cesium gold bismuth phosphide Cs₄Au₂BiP (#38) by HSE06 => computed Eg 1.52 eV
LiRhCu6 (P-6m2) by r²SCAN => mean Bader atomic volume of lithium 3.1 Å³, mean Bader atomic volume of rhodium 15.8 Å³, mean Bader atomic volume of copper 12.8 Å³
palladium platinum telluride Pd₁₄PtTe (#38) by r²SCAN => formation energy from the elements -0.04 eV per atom
CoBr₂·2H₂O (#12) by r2SCAN+U+rVV10 => DOS effective mass md* of the conduction band 28 m₀, effective conduction band density of states (300 K) 3.8e+21 per cm³, energy difference from the first conduction band to the next with the same spin 0.39 eV, hole effective mass mp* 1.1 m₀, density of states effective mass of holes 4.6 m₀, effective density of states in the valence band at room temperature 2.5e+20 per cm³
gadolinium zirconium oxide Gd₄Zr₃O₁₂ (#2) by r²SCAN => formation energy from the elements -3.76 eV per atom
Ba3Fe2PtO9 (P-3m1) by r2SCAN+U => Fermi-level DOS projected onto Ba 5d orbitals (per eV per Ba atom) 0.054, Fermi-level DOS projected onto Fe 3d orbitals (per eV per Fe atom) 0.035, Fermi-level DOS projected onto Pt 5d orbitals (per eV per Pt atom) 1.14, Fermi-level DOS projected onto O 2p orbitals (per eV per O atom) 0.28
thallium copper iron fluoride TlCuFeF₆ (#5) by r2SCAN+U shifted to the HSE06 gap => static refractive index n(0) 1.56, high-frequency dielectric constant ε∞ 2.44, index of refraction at 589 nm 1.58, birefringence Δn at long wavelengths 0.041, optical anisotropy Δn (589 nm) 0.045, Abbe number 41
CrO(PO4) (Pnma) by HSE06 => computed minimum direct band gap 3.24 eV